DFT results

- C [Fd-3m], chromium interstitial (Cr_i): DD-RSH-CAM d_min(Cr–C), q = +2 1.73 Å, d_min(Cr–C), q = +1 1.72 Å, d_min(Cr–C), q = 0 1.71 Å, d_min(Cr–C), q = -1 1.76 Å, d_min(Cr–C), q = -2 1.77 Å